Relaxed structures from a DFT study of these cases:
- C on O's site with added H near the interface of amorphous SiO2 on amorphous InGaZnO4 (model 2)
- C on O's site near the interface of amorphous SiO2 on amorphous InGaZnO4 (model 2)

They can include metastable forms and reference structures, such as a clean host or a free molecule. Learned potentials proposed many of the starting structures, and made any amorphous part.

A periodic cell (CGa20HIn20O149Si35Zn20, charge +1), relaxed in r2SCAN:
246
Lattice="11 0 0 0 11 0 0 0 26.7144" pbc="T T T"
In 10.983 9.002 0.03
O 6.982 1.456 0.142
In 8.422 5.796 0.108
O 3.524 9.003 0.14
Zn 9.014 1.132 0.207
Zn 10.725 3.483 0.611
O 7.233 3.96 0.56
O 6.712 6.905 0.742
Zn 5.878 0.166 0.925
O 6.77 9.473 0.889
O 9.727 10.508 0.966
Ga 2.543 10.47 1.059
Zn 2.663 7.512 1.216
O 9.718 7.758 1.254
Zn 2.36 2.517 1.696
O 3.952 6.188 1.687
O 4.219 0.022 1.758
O 9.537 2.37 1.786
O 1.437 9.136 1.79
O 1.02 4.034 2.021
O 1.61 0.809 2.099
O 9.084 5.301 2.102
In 8.475 9.191 2.225
Zn 10.706 6.527 2.331
Zn 10.552 0.686 2.406
In 7.898 3.413 2.575
In 5.721 6.615 2.573
O 1.482 6.79 2.934
O 3.495 3.264 3.006
In 2.829 5.198 3.177
O 6.599 1.98 3.354
O 7.461 7.612 3.441
Ga 4.562 10.225 3.418
O 8.939 10.763 3.523
Ga 1.634 8.546 3.603
O 6.756 5.04 3.654
O 3.54 8.713 3.684
O 6.355 10.155 3.738
In 0.07 3.553 3.802
Ga 8.493 5.962 3.829
Zn 4.82 2.358 4.014
Zn 1.923 0.735 4.127
O 0.2 1.578 4.24
O 3.833 0.584 4.444
Ga 7.363 0.629 4.384
O 9.153 4.034 4.389
O 4.443 6.218 4.414
O 10.059 6.737 4.409
O 0.92 9.957 4.59
Zn 10.095 0.074 5.116
O 1.559 4.594 5.083
Zn 6.869 8.656 5.075
Ga 5.743 5.13 5.336
Ga 3.724 7.678 5.433
O 1.802 7.736 5.539
O 8.616 1.293 5.618
O 4.584 3.614 5.632
O 5.01 8.986 5.956
Ga 2.782 3.572 6.12
In 0.224 6.317 6.091
O 6.691 6.707 6.14
O 8.256 9.517 6.124
O 6.138 0.917 6.2
O 2.492 1.744 6.389
In 9.015 3.205 6.379
O 7.037 4.202 6.426
Ga 1.081 9.408 6.43
In 4.243 0.069 6.474
O 10.975 10.891 6.899
O 4.034 6.623 7.018
O 9.577 5.26 7.082
Zn 7.822 0.305 7.238
Zn 6.106 2.636 7.192
O 10.94 2.91 7.165
Ga 7.784 5.746 7.323
O 2.659 9.846 7.27
Ga 0.921 1.369 7.358
Zn 5.607 7.751 7.45
O 10.841 8.277 7.443
Ga 9.024 8.77 7.575
O 2.672 4.106 7.921
O 8.003 2.19 8.07
O 1.137 6.158 8.122
Zn 0.589 4.247 8.349
Ga 3.023 5.992 8.37
O 8.217 7.322 8.415
O 4.397 0.569 8.569
Zn 3.295 2.435 8.846
O 8.347 10.041 8.792
O 5.338 3.031 8.933
O 1.562 1.488 9.092
O 7.312 5.093 9.111
O 5.424 8.656 9.064
In 3.561 9.654 9.143
Ga 0.671 7.784 9.216
O 2.616 7.693 9.599
Ga 8.526 2.567 9.751
Ga 5.706 4.596 9.812
O 4.208 5.691 9.828
Ga 8.813 6.092 9.834
O 0.561 9.538 10.023
Zn 9.852 10.45 9.976
O 9.486 4.231 10.144
O 9.831 1.358 10.184
H 0.434 5.026 10.237
O 10.37 7.035 10.285
In 7.067 8.821 10.29
In 5.238 1.258 10.395
Ga 0.485 2.162 10.429
C 10.938 4.072 10.469
O 3.633 2.569 10.838
O 3.549 10.606 11.018
O 7.27 2.131 11.067
O 7.91 6.956 11.224
Ga 3.717 7.093 11.156
O 6.133 10.549 11.286
O 8.739 9.635 11.521
In 1.597 10.27 11.691
O 5.699 4.554 11.775
O 5.375 7.8 11.839
Ga 3.769 4.008 11.875
O 0.919 1.266 11.965
O 3.077 5.715 12.281
In 9.672 7.897 12.296
O 2.798 8.374 12.323
In 7.675 0.356 12.369
Zn 10.883 4.656 12.386
Zn 6.991 3.3 12.711
In 4.52 9.645 12.672
In 6.693 6.337 12.824
O 10.889 6.403 13.039
Zn 1.515 7.287 13.271
O 0.359 9.159 13.27
O 2.995 3.422 13.45
O 6.134 1.784 13.452
O 8.144 4.64 13.505
In 1.269 2.04 13.808
O 10.464 3.405 13.827
O 2.317 10.817 13.752
O 8.889 0.754 13.868
O 8.181 7.498 13.869
O 5.554 10.445 14.221
In 3.364 5.181 14.427
O 5.279 6.245 14.443
Si 1.115 10.01 14.467
Si 9.205 4.043 14.66
Si 5.592 0.972 14.761
O 0.105 0.157 15.012
Si 9.477 0.014 15.147
O 2.126 6.637 15.163
O 4.159 1.535 15.278
O 9.008 9.481 15.263
Si 8.196 8.102 15.377
O 8.264 3.026 15.49
O 4.067 8.287 15.64
O 1.72 2.649 15.654
Si 5.33 7.278 15.736
O 1.537 9.093 15.718
O 9.814 5.044 15.793
O 6.631 8.188 15.804
O 6.567 1.144 16.056
Si 2.553 7.91 16.106
Si 3.212 2.478 16.162
O 3.941 4.034 16.211
O 9.119 0.75 16.529
Si 7.94 1.845 16.546
O 8.871 7.268 16.565
O 5.123 6.278 16.994
Si 9.401 5.86 17.136
Si 4.681 4.806 17.491
O 3.131 1.994 17.68
O 2.551 7.662 17.678
O 5.929 3.94 17.938
O 8.263 5.071 17.97
O 7.939 2.417 18.051
O 10.581 6.196 18.188
O 0.73 0.835 18.424
Si 7.414 3.844 18.581
O 3.621 4.904 18.674
Si 1.996 1.826 18.811
O 1.38 3.246 19.272
Si 2.579 7.987 19.268
O 9.875 9.806 19.261
O 2.996 9.516 19.546
Si 10.838 0.099 19.58
Si 10.857 6.584 19.75
O 1.13 7.571 19.823
O 2.879 1.151 19.99
O 3.652 7.088 20.056
O 7.386 3.873 20.186
Si 3.789 5.494 20.187
O 9.886 1.171 20.356
O 9.673 7.459 20.441
O 0.116 5.188 20.549
Si 9.276 9.023 20.601
Si 2.544 10.687 20.58
Si 1.247 4.029 20.687
O 5.255 5.246 20.737
O 0.945 10.586 20.661
O 7.68 9.084 20.945
O 2.645 4.774 21.06
Si 6.476 4.448 21.403
Si 9.364 0.619 21.801
O 0.975 2.885 21.796
O 9.799 10.009 21.837
O 7.742 0.564 21.905
O 3.169 10.597 22.035
Si 7.214 10.032 22.21
O 5.839 3.232 22.252
O 7.302 5.471 22.303
O 5.62 9.895 22.297
O 10.019 1.536 22.951
Si 4.402 10.63 23.052
Si 0.45 2.268 23.187
O 9.594 4.972 23.424
O 8.802 7.401 23.366
O 4.924 1.092 23.483
Si 8.245 5.881 23.546
Si 5.313 2.64 23.64
O 7.813 9.731 23.696
O 1.374 1.21 24.018
O 3.944 3.362 24.189
O 0.466 3.471 24.25
O 0.918 5.998 24.273
Si 8.852 8.675 24.367
O 3.883 9.892 24.38
Si 10.761 4.883 24.51
O 6.469 2.883 24.763
O 3.204 7.321 24.788
O 10.295 9.181 24.813
O 7.556 5.656 24.961
Si 2.039 6.356 25.381
O 5.574 8.281 25.432
Si 3.995 8.624 25.358
Si 1.203 1.242 25.644
Si 3.453 3.513 25.719
O 8.154 8.207 25.786
O 2.729 4.942 25.92
O 10.236 4.896 26.068
O 10.787 1.802 26.201
O 1.533 10.773 26.23
O 2.38 2.337 26.253
Si 6.367 2.928 26.383
Si 6.727 8.24 26.531
O 1.29 7.133 26.586
O 4.752 3.175 26.678

A periodic cell (CGa20HIn20O149Si35Zn20, charge +1), relaxed in r2SCAN:
246
Lattice="11 0 0 0 11 0 0 0 26.7144" pbc="T T T"
In 10.971 9.005 0.04
O 6.979 1.458 0.136
In 8.418 5.802 0.113
O 3.506 9.027 0.139
Zn 9.009 1.134 0.216
O 7.226 3.963 0.548
Zn 10.71 3.487 0.599
O 6.713 6.909 0.76
Zn 5.864 0.173 0.91
O 6.748 9.475 0.903
O 9.716 10.512 0.984
Ga 2.522 10.497 1.072
Zn 2.643 7.538 1.212
O 9.696 7.756 1.259
Zn 2.334 2.527 1.687
O 3.929 6.214 1.677
O 4.207 0.046 1.75
O 9.522 2.39 1.796
O 1.416 9.153 1.787
O 0.991 4.053 2.012
O 1.599 0.826 2.133
O 9.055 5.3 2.124
In 8.453 9.187 2.233
Zn 10.544 0.69 2.414
Zn 10.674 6.534 2.356
In 7.855 3.417 2.566
In 5.69 6.622 2.583
O 1.452 6.816 2.937
O 3.493 3.297 2.951
In 2.788 5.211 3.151
O 6.574 1.973 3.346
Ga 4.528 10.25 3.407
O 7.431 7.614 3.462
O 8.894 10.764 3.526
Ga 1.609 8.576 3.605
O 6.71 5.041 3.671
O 3.51 8.741 3.694
In 10.985 3.564 3.759
Ga 8.446 5.957 3.85
O 6.31 10.158 3.781
Zn 4.791 2.378 3.993
Zn 1.876 0.803 4.213
O 0.113 1.597 4.231
O 3.814 0.61 4.442
Ga 7.332 0.626 4.38
O 9.082 4.031 4.415
O 4.388 6.23 4.409
O 10.021 6.719 4.428
O 0.882 9.984 4.586
Zn 10.045 0.061 5.112
O 1.47 4.612 5.05
Zn 6.831 8.635 5.109
Ga 5.668 5.122 5.346
Ga 3.684 7.686 5.438
O 1.762 7.763 5.534
O 8.558 1.27 5.647
O 4.519 3.609 5.567
O 4.985 8.98 5.976
Ga 2.715 3.593 6.069
In 0.233 6.312 6.069
O 8.218 9.507 6.144
O 6.594 6.698 6.17
O 6.099 0.964 6.278
O 2.306 1.779 6.267
In 4.25 0.028 6.434
In 8.894 3.183 6.381
Ga 1.032 9.439 6.429
O 6.925 4.181 6.491
O 10.903 10.904 6.89
O 3.953 6.655 7.027
O 9.463 5.273 7.106
O 2.629 9.882 7.229
Zn 7.777 0.304 7.268
Ga 0.811 1.416 7.354
Zn 6.03 2.649 7.366
O 10.76 2.923 7.36
Ga 7.643 5.745 7.383
O 10.814 8.28 7.445
Zn 5.497 7.771 7.523
Ga 8.983 8.76 7.598
O 2.829 4.087 7.825
O 1.043 6.062 8.124
O 7.909 2.22 8.161
Ga 2.956 5.908 8.34
Zn 10.809 4.508 8.45
O 8.124 7.335 8.427
O 4.362 0.635 8.504
Zn 3.216 2.395 8.743
O 8.313 10.05 8.812
O 1.573 1.262 9.034
O 5.326 8.745 9.119
In 3.425 9.757 9.148
O 5.217 3.004 9.244
O 7.176 5.119 9.154
Ga 0.648 7.795 9.202
O 2.554 7.75 9.507
Ga 8.565 2.68 9.801
H 1.267 4.532 9.78
O 4.148 5.79 9.842
Ga 8.721 6.104 9.86
Ga 5.608 4.65 10.032
Zn 9.823 10.473 9.993
O 0.536 9.556 10.055
O 9.846 1.406 10.171
O 9.549 4.335 10.162
O 10.32 7.049 10.209
In 5.379 1.159 10.276
In 7.028 8.84 10.331
Ga 0.562 1.979 10.413
O 2.757 3.227 10.525
C 1.299 3.771 10.564
O 3.592 10.834 11.001
O 7.319 2.15 11.093
Ga 3.798 7.229 11.068
O 7.923 7.044 11.234
O 6.183 10.579 11.33
O 8.77 9.677 11.546
In 1.622 10.246 11.715
Ga 2.619 4.374 11.908
O 5.834 4.73 11.862
Zn 10.741 4.659 11.926
O 5.414 7.911 11.859
O 0.899 1.178 12.048
O 2.829 8.492 12.154
In 9.725 7.918 12.262
In 7.737 0.413 12.406
O 3.14 6.009 12.432
Zn 6.942 3.38 12.704
In 4.497 9.762 12.707
O 10.964 6.343 12.787
In 6.737 6.409 12.843
Zn 1.582 7.252 13.219
O 0.455 9.07 13.348
O 6.245 1.801 13.481
O 2.752 3.561 13.503
O 8.147 4.725 13.506
O 10.44 3.501 13.602
O 9.045 0.766 13.844
O 2.495 10.661 13.754
In 1.075 2.128 13.858
O 8.255 7.564 13.875
O 5.627 10.475 14.244
In 3.576 5.218 14.441
O 5.396 6.314 14.508
Si 1.248 9.962 14.495
Si 9.248 4.109 14.569
Si 5.678 1 14.783
O 0.237 0.155 14.968
Si 9.6 0.031 15.138
O 2.252 6.676 15.122
O 4.238 1.597 15.254
O 9.096 9.521 15.305
O 8.373 3.039 15.417
Si 8.292 8.136 15.391
O 1.724 2.537 15.703
O 9.91 5.039 15.743
O 4.161 8.326 15.74
Si 5.426 7.321 15.82
O 1.615 9.107 15.806
O 6.744 8.206 15.892
O 6.67 1.172 16.064
Si 2.633 7.906 16.134
Si 3.235 2.46 16.16
O 3.956 4.037 16.216
O 9.255 0.811 16.499
Si 8.055 1.888 16.505
O 9.019 7.28 16.532
O 5.181 6.269 17.033
Si 9.481 5.848 17.092
Si 4.718 4.793 17.504
O 3.195 1.984 17.686
O 2.596 7.588 17.695
O 5.968 3.916 17.928
O 8.282 5.105 17.892
O 8.046 2.468 18.008
O 10.637 6.137 18.185
O 0.775 0.812 18.412
Si 7.47 3.871 18.545
O 3.652 4.882 18.68
Si 2.041 1.803 18.801
O 9.901 9.788 19.245
O 1.418 3.219 19.268
Si 2.605 7.955 19.275
O 3.026 9.486 19.538
Si 10.872 0.077 19.561
Si 10.887 6.556 19.743
O 1.149 7.557 19.823
O 2.914 1.121 19.984
O 3.664 7.062 20.088
O 7.446 3.909 20.154
Si 3.815 5.468 20.194
O 9.919 1.152 20.335
O 9.693 7.434 20.418
O 0.154 5.168 20.554
Si 9.299 9.002 20.584
O 0.971 10.558 20.647
Si 2.569 10.658 20.57
Si 1.28 4.002 20.683
O 5.29 5.231 20.72
O 7.702 9.06 20.931
O 2.682 4.734 21.067
Si 6.521 4.447 21.381
Si 9.384 0.601 21.775
O 0.994 2.862 21.791
O 9.819 9.991 21.82
O 7.761 0.547 21.866
O 3.182 10.566 22.032
O 5.887 3.227 22.232
Si 7.231 10.02 22.187
O 7.317 5.482 22.296
O 5.636 9.886 22.279
O 10.023 1.525 22.931
Si 4.422 10.626 23.038
Si 0.45 2.259 23.178
O 4.941 1.096 23.443
O 9.591 4.971 23.421
O 8.812 7.406 23.377
Si 8.249 5.887 23.548
Si 5.333 2.642 23.614
O 7.821 9.736 23.681
O 1.367 1.205 24.019
O 3.96 3.36 24.167
O 0.456 3.467 24.239
O 0.914 5.997 24.269
Si 8.848 8.683 24.372
O 3.913 9.912 24.385
Si 10.759 4.881 24.505
O 6.481 2.879 24.748
O 3.184 7.349 24.782
O 10.287 9.194 24.827
O 7.556 5.665 24.961
Si 2.035 6.365 25.374
Si 3.985 8.64 25.363
O 5.558 8.269 25.451
Si 1.195 1.253 25.642
Si 3.457 3.517 25.695
O 8.138 8.225 25.789
O 2.741 4.952 25.895
O 10.229 4.9 26.061
O 10.776 1.809 26.202
O 2.373 2.353 26.238
O 1.52 10.79 26.241
Si 6.366 2.929 26.366
Si 6.714 8.241 26.542
O 1.28 7.133 26.583
O 4.754 3.175 26.656

A periodic cell (CGa20HIn20O149Si35Zn20, charge +2, net moment 1 μB), relaxed in r2SCAN:
246
Lattice="11 0 0 0 11 0 0 0 26.7144" pbc="T T T"
In 10.98 9.032 0.007
In 8.425 5.827 0.088
O 3.532 9.031 0.14
Zn 9.013 1.166 0.2
O 6.984 1.488 0.163
Zn 10.738 3.514 0.582
O 7.232 3.991 0.554
O 6.711 6.926 0.731
Zn 5.864 0.179 0.893
O 6.76 9.493 0.872
O 9.722 10.538 0.952
Ga 2.54 10.498 1.05
Zn 2.659 7.545 1.201
O 9.713 7.788 1.232
O 4.21 0.068 1.75
Zn 2.367 2.538 1.685
O 3.933 6.21 1.676
O 9.566 2.417 1.807
O 1.435 9.162 1.781
O 1.036 4.075 1.995
O 1.599 0.835 2.102
O 9.087 5.334 2.092
In 8.471 9.219 2.196
Zn 10.707 6.565 2.301
Zn 10.555 0.701 2.389
In 5.705 6.644 2.548
In 7.895 3.45 2.554
O 1.463 6.82 2.958
O 3.446 3.273 3.06
In 2.806 5.221 3.155
O 6.601 2.025 3.353
O 7.438 7.651 3.417
Ga 4.551 10.264 3.404
O 8.943 10.785 3.506
O 6.748 5.072 3.633
Ga 1.635 8.588 3.588
In 0.037 3.566 3.733
O 3.54 8.744 3.677
O 6.345 10.194 3.724
Ga 8.476 6.01 3.797
Zn 4.823 2.38 4.008
Zn 1.916 0.78 4.122
Ga 7.373 0.654 4.341
O 0.196 1.618 4.264
O 3.821 0.614 4.445
O 9.152 4.079 4.386
O 4.428 6.235 4.403
O 10.017 6.818 4.39
O 0.917 9.989 4.587
Zn 6.859 8.691 5.046
Zn 10.099 0.101 5.104
O 1.512 4.616 5.099
Ga 5.744 5.158 5.311
Ga 3.729 7.701 5.418
O 1.81 7.776 5.545
O 8.603 1.304 5.601
O 4.594 3.64 5.643
O 5.008 9.013 5.948
In 0.227 6.379 6.01
Ga 2.783 3.604 6.093
O 6.694 6.723 6.11
O 8.235 9.557 6.112
O 6.117 0.953 6.191
In 8.998 3.205 6.345
O 2.469 1.788 6.408
O 7.054 4.225 6.406
Ga 1.082 9.442 6.422
In 4.236 0.093 6.466
O 10.967 10.911 6.904
O 4.037 6.655 7.017
O 9.626 5.274 7.071
Zn 7.781 0.319 7.206
Zn 6.077 2.674 7.16
O 10.84 2.865 7.296
Ga 7.814 5.766 7.268
O 2.647 9.895 7.28
Ga 0.916 1.378 7.388
Zn 5.622 7.775 7.427
O 10.836 8.299 7.424
Ga 9.027 8.816 7.548
O 2.651 4.15 7.9
O 7.972 2.19 8.061
Zn 0.532 4.374 8.114
O 1.137 6.194 8.133
O 8.204 7.352 8.344
Ga 3.034 6.02 8.37
O 4.389 0.615 8.564
Zn 3.288 2.492 8.832
O 8.327 10.057 8.788
O 5.349 3.089 8.917
O 5.417 8.684 9.04
O 1.564 1.545 9.118
O 7.371 5.099 9.087
In 3.566 9.689 9.137
Ga 0.656 7.805 9.197
O 2.607 7.718 9.597
Ga 8.498 2.489 9.743
Ga 5.745 4.645 9.791
O 4.232 5.723 9.831
Ga 8.774 6.193 9.78
O 0.508 9.535 10.024
Zn 9.806 10.456 10
O 9.844 1.356 10.186
O 9.528 4.214 10.175
O 10.343 7.047 10.254
In 7.032 8.903 10.277
In 5.253 1.319 10.358
Ga 0.488 2.148 10.474
C 10.855 4.057 10.522
H 0.38 5.021 10.453
O 3.653 2.617 10.821
O 3.499 10.621 11.011
O 7.271 2.139 11.093
Ga 3.694 7.126 11.148
O 7.875 7.005 11.189
O 6.083 10.604 11.269
O 8.683 9.666 11.544
In 1.561 10.242 11.679
O 5.772 4.602 11.768
O 5.339 7.879 11.819
Ga 3.82 4.047 11.865
O 0.941 1.249 11.988
O 3.118 5.734 12.3
In 9.659 7.942 12.273
O 2.773 8.382 12.327
In 7.559 0.331 12.489
Zn 10.501 4.656 12.6
Zn 7.073 3.347 12.714
In 4.458 9.7 12.679
In 6.614 6.434 12.764
O 10.903 6.418 12.916
Zn 1.546 7.228 13.27
O 0.352 9.149 13.256
O 3.1 3.397 13.434
O 6.18 1.891 13.536
O 8.419 4.513 13.496
In 1.419 1.988 13.819
O 8.183 7.44 13.829
O 2.327 10.794 13.764
O 8.861 0.656 13.93
O 10.578 3.248 13.904
O 5.645 10.512 14.127
O 5.31 6.221 14.433
In 3.398 5.129 14.461
Si 1.112 9.978 14.469
Si 5.623 1.005 14.788
Si 9.322 3.873 14.769
O 0.113 0.115 15.043
O 2.149 6.596 15.155
Si 9.49 10.919 15.191
O 4.162 1.488 15.296
O 9.097 9.356 15.279
Si 8.218 8.014 15.356
O 8.318 2.925 15.578
O 4.087 8.261 15.608
O 1.796 2.694 15.651
Si 5.36 7.265 15.724
O 1.548 9.039 15.692
O 6.654 8.193 15.756
O 9.95 4.905 15.858
O 6.56 1.102 16.11
Si 2.578 7.877 16.097
Si 3.265 2.47 16.201
O 4.037 4.001 16.223
O 8.82 7.085 16.503
O 9.099 0.613 16.587
Si 7.952 1.74 16.626
O 5.179 6.269 16.983
Si 9.47 5.765 17.158
Si 4.757 4.797 17.506
O 3.162 1.982 17.709
O 2.593 7.652 17.668
O 6.008 3.942 17.955
O 8.395 4.938 18.026
O 7.937 2.311 18.126
O 10.623 6.24 18.179
O 0.745 0.846 18.42
Si 7.472 3.769 18.635
O 3.668 4.899 18.659
Si 2.007 1.83 18.829
O 1.4 3.259 19.268
Si 2.615 7.995 19.261
O 9.87 9.821 19.252
O 3.033 9.525 19.531
Si 10.849 0.1 19.572
Si 10.888 6.611 19.751
O 1.164 7.593 19.816
O 2.876 1.156 20.016
O 3.686 7.09 20.04
O 7.419 3.826 20.234
Si 3.822 5.496 20.174
O 9.915 1.185 20.353
O 9.699 7.478 20.44
O 0.144 5.21 20.54
Si 9.283 9.039 20.6
O 0.955 10.557 20.636
Si 2.553 10.677 20.577
Si 1.271 4.047 20.682
O 5.295 5.244 20.702
O 7.688 9.096 20.942
O 2.676 4.783 21.046
Si 6.491 4.448 21.413
Si 9.375 0.637 21.793
O 0.99 2.911 21.796
O 9.808 10.026 21.833
O 7.753 0.584 21.888
O 3.161 10.578 22.038
Si 7.217 10.055 22.198
O 5.825 3.256 22.267
O 7.306 5.493 22.296
O 5.623 9.923 22.287
O 10.028 1.557 22.945
Si 4.4 10.644 23.046
Si 0.456 2.292 23.181
O 9.597 4.995 23.412
O 8.806 7.425 23.357
O 4.903 1.113 23.475
Si 8.249 5.905 23.535
Si 5.298 2.656 23.647
O 7.811 9.757 23.688
O 1.379 1.236 24.018
O 3.933 3.382 24.2
O 0.466 3.493 24.25
O 0.919 6.023 24.266
Si 8.852 8.701 24.353
O 3.888 9.918 24.385
Si 10.763 4.907 24.497
O 6.455 2.891 24.772
O 3.196 7.346 24.793
O 10.293 9.213 24.798
O 7.557 5.676 24.949
Si 2.032 6.379 25.38
O 5.571 8.291 25.42
Si 3.994 8.646 25.355
Si 1.2 1.267 25.639
Si 3.446 3.54 25.727
O 8.155 8.229 25.775
O 2.718 4.966 25.928
O 10.237 4.926 26.057
O 10.783 1.826 26.2
O 1.525 10.797 26.228
O 2.375 2.359 26.264
Si 6.359 2.953 26.388
Si 6.725 8.258 26.513
O 1.28 7.156 26.587
O 4.745 3.204 26.694

A periodic cell (CGa20HIn20O149Si35Zn20, charge +2, net moment 1 μB), relaxed in r2SCAN:
246
Lattice="11 0 0 0 11 0 0 0 26.7144" pbc="T T T"
In 8.372 5.748 0.061
In 0.012 9.019 0.08
Zn 9.011 1.185 0.227
O 6.98 1.442 0.162
O 3.523 9.043 0.162
O 7.236 3.934 0.547
Zn 10.724 3.515 0.601
O 6.706 6.887 0.753
Zn 5.865 0.142 0.909
O 6.778 9.461 0.905
Ga 2.548 10.506 1.104
O 9.72 10.572 1.052
Zn 2.665 7.545 1.226
O 9.745 7.843 1.327
Zn 2.343 2.54 1.681
O 3.939 6.207 1.684
O 4.23 0.045 1.795
O 9.551 2.402 1.809
O 1.443 9.171 1.821
O 1.014 4.066 2.009
O 9.075 5.33 2.086
O 1.615 0.839 2.173
Zn 10.7 6.538 2.336
In 8.438 9.185 2.274
Zn 10.571 0.714 2.471
In 7.889 3.424 2.576
In 5.703 6.621 2.578
O 1.471 6.821 2.942
O 3.467 3.281 3.001
In 2.808 5.22 3.169
O 6.595 2.009 3.391
Ga 4.587 10.233 3.444
O 7.448 7.618 3.457
O 9.018 10.796 3.515
O 6.75 5.044 3.632
Ga 1.629 8.572 3.632
O 3.544 8.736 3.709
In 0.051 3.572 3.773
Ga 8.484 5.968 3.824
O 6.403 10.176 3.752
Zn 4.79 2.373 3.995
O 0.132 1.587 4.23
Zn 1.923 0.819 4.282
O 9.144 4.039 4.401
O 4.427 6.216 4.411
O 10.044 6.721 4.441
O 3.876 0.584 4.489
Ga 7.285 0.683 4.481
O 0.896 9.986 4.623
O 1.524 4.617 5.07
Zn 6.898 8.644 5.118
Zn 10.055 10.976 5.182
Ga 5.73 5.11 5.308
Ga 3.725 7.682 5.443
O 1.799 7.756 5.537
O 8.64 1.267 5.64
O 4.581 3.6 5.612
O 5.051 8.977 5.96
O 8.377 9.535 6.046
Ga 2.761 3.6 6.112
In 0.258 6.303 6.09
O 6.654 6.702 6.105
O 6.189 0.923 6.214
O 2.331 1.783 6.224
In 9.02 3.202 6.386
O 7.052 4.199 6.386
In 4.31 0.016 6.495
Ga 1.096 9.432 6.46
O 10.981 10.938 6.915
O 3.974 6.647 7.03
O 9.563 5.262 7.147
Zn 6.103 2.676 7.201
Zn 7.849 0.368 7.321
Ga 7.751 5.771 7.287
O 2.69 9.848 7.255
Ga 0.89 1.454 7.388
O 10.863 2.97 7.385
O 10.869 8.295 7.445
Zn 5.576 7.702 7.48
Ga 9.055 8.813 7.572
O 2.795 4.094 7.878
O 8.011 2.244 8.112
O 1.051 6.075 8.155
O 8.191 7.375 8.337
Ga 2.955 5.936 8.357
O 4.444 0.556 8.549
Zn 10.941 4.489 8.591
O 8.351 10.088 8.77
Zn 3.324 2.497 8.864
O 5.364 3.033 8.948
O 1.692 1.386 9.048
O 7.179 5.229 9.035
O 5.399 8.655 9.06
Ga 0.636 7.782 9.226
In 3.538 9.656 9.156
O 2.552 7.686 9.557
Ga 8.589 2.606 9.805
Ga 5.654 4.627 9.803
O 4.149 5.7 9.824
Ga 8.69 6.152 9.803
O 0.459 9.528 10.045
Zn 9.791 10.541 10.047
O 9.991 1.464 10.106
O 9.38 4.338 10.203
O 10.289 7.036 10.226
In 7.005 8.876 10.308
In 5.3 1.269 10.358
Ga 0.714 2.029 10.457
C 0.945 3.99 10.585
H 1.701 4.771 10.673
O 3.674 2.521 10.853
O 3.478 10.539 11.027
O 7.329 2.075 11.082
O 7.83 7.02 11.197
Ga 3.684 7.064 11.156
O 6.059 10.556 11.284
O 8.68 9.674 11.525
O 5.711 4.551 11.745
In 1.553 10.118 11.709
Ga 3.807 3.938 11.925
O 5.305 7.831 11.878
O 0.946 1.14 12.035
Zn 10.378 4.665 11.963
O 3.136 5.656 12.314
In 9.634 7.921 12.254
O 2.696 8.251 12.284
In 7.509 0.281 12.528
Zn 7.037 3.311 12.647
O 10.796 6.292 12.825
In 6.647 6.373 12.808
In 4.378 9.634 12.757
Zn 1.428 7.118 13.23
O 0.327 9.047 13.313
O 8.185 4.701 13.384
O 6.095 1.891 13.472
O 3.016 3.362 13.487
O 10.442 3.481 13.617
O 2.446 10.537 13.743
O 8.956 0.775 13.782
In 1.166 2.162 13.773
O 8.158 7.54 13.837
O 5.675 10.513 14.122
In 3.377 5.152 14.438
O 5.3 6.199 14.454
Si 1.148 9.909 14.468
Si 9.235 4.105 14.553
Si 5.606 1.022 14.763
O 0.168 0.131 14.913
Si 9.529 0.042 15.077
O 2.091 6.594 15.136
O 8.954 9.546 15.233
O 4.147 1.463 15.309
Si 8.188 8.139 15.349
O 8.298 3.067 15.366
O 1.683 2.598 15.644
O 4.048 8.24 15.592
O 9.843 5.068 15.719
Si 5.326 7.245 15.738
O 6.626 8.162 15.811
O 1.49 9.035 15.774
O 6.623 1.193 16.021
Si 2.535 7.857 16.095
Si 3.178 2.43 16.153
O 3.913 3.988 16.211
O 9.208 0.835 16.436
Si 8.009 1.908 16.465
O 8.938 7.309 16.494
O 5.09 6.244 16.987
Si 9.407 5.881 17.071
Si 4.662 4.766 17.487
O 3.091 1.955 17.672
O 2.585 7.593 17.663
O 5.922 3.905 17.911
O 8.208 5.13 17.856
O 8.02 2.49 17.966
O 10.558 6.165 18.168
O 0.703 0.804 18.434
Si 7.425 3.881 18.52
O 3.615 4.862 18.679
Si 1.971 1.79 18.817
Si 2.573 7.952 19.248
O 1.367 3.214 19.278
O 9.84 9.787 19.282
O 2.989 9.484 19.52
Si 10.821 0.066 19.595
Si 10.844 6.562 19.728
O 1.11 7.558 19.777
O 2.858 1.113 19.993
O 7.412 3.917 20.128
O 3.627 7.056 20.063
Si 3.783 5.464 20.188
O 9.885 1.143 20.387
O 9.666 7.431 20.443
O 0.12 5.174 20.534
Si 9.266 8.993 20.625
Si 2.532 10.641 20.569
Si 1.242 4.008 20.685
O 5.258 5.238 20.727
O 0.934 10.532 20.659
O 7.673 9.046 20.988
O 2.647 4.736 21.066
Si 6.512 4.473 21.366
Si 9.365 0.59 21.829
O 0.958 2.876 21.806
O 7.743 0.535 21.939
O 9.795 9.976 21.867
O 3.157 10.536 22.027
O 7.347 5.52 22.24
Si 7.208 10.007 22.24
O 5.906 3.265 22.255
O 5.615 9.876 22.326
O 10.018 1.513 22.979
Si 4.388 10.633 23.04
Si 0.443 2.262 23.197
O 4.891 1.12 23.404
O 9.602 4.964 23.411
O 8.869 7.402 23.407
Si 8.262 5.888 23.515
Si 5.324 2.65 23.61
O 7.793 9.704 23.736
O 1.371 1.21 24.039
O 3.964 3.382 24.183
O 0.467 3.471 24.262
O 0.917 6.011 24.287
Si 8.853 8.675 24.404
O 3.892 9.941 24.41
Si 10.764 4.888 24.501
O 6.468 2.834 24.762
O 3.19 7.363 24.81
O 7.527 5.64 24.906
O 10.262 9.251 24.897
Si 2.039 6.375 25.391
Si 3.991 8.662 25.375
O 5.568 8.299 25.458
Si 1.198 1.26 25.659
Si 3.46 3.529 25.708
O 8.16 8.158 25.814
O 2.74 4.961 25.918
O 10.219 4.911 26.057
O 10.78 1.818 26.221
O 2.376 2.359 26.26
O 1.518 10.802 26.285
Si 6.357 2.903 26.374
Si 6.725 8.225 26.545
O 1.286 7.146 26.605
O 4.751 3.174 26.677
